First-principles data

transition-state theory with Eckart tunneling on CCSD(T)//ωB97X-D3(BJ) gives the homogeneous gas reaction in which MoO2Cl2 and Al(CH3)3 swap ligands to yield MoO2(CH3)Cl and Al(CH3)2Cl (remark: not checked against measurements; overstated, as the saddle lies below the reactants; its basis overbinds saddles with such heavy atoms, so the barrier is probably too low) a log10 of the bimolecular rate constant in cm³/(molecule·s) at 100 °C (high-pressure limit) of -11.4, a log10 of the bimolecular rate constant in cm³/(molecule·s) at 200 °C (high-pressure limit) of -12.1, a log10 of the bimolecular rate constant in cm³/(molecule·s) at 300 °C (high-pressure limit) of -12.6 and a log10 of the bimolecular rate constant in cm³/(molecule·s) at 400 °C (high-pressure limit) of -12.9.

transition-state theory with Eckart tunneling on r²SCAN-D4//ωB97X-D3(BJ) predicts that the gas-phase protolysis AlF3 + HCl → AlClF2 + HF (remark: the same calculation in ωB97M-V missed its lab check on rates; in ωB97M-V at 300 °C it's limited by the products' separation, so only an upper bound; overstated, as the saddle lies below the reactants) has a log10 of the bimolecular rate constant in cm³/(molecule·s) at 100 °C (high-pressure limit) of -12.3, a log10 of the bimolecular rate constant in cm³/(molecule·s) at 200 °C (high-pressure limit) of -11.5, a log10 of the bimolecular rate constant in cm³/(molecule·s) at 300 °C (high-pressure limit) of -11.0 and a log10 of the bimolecular rate constant in cm³/(molecule·s) at 400 °C (high-pressure limit) of -10.7.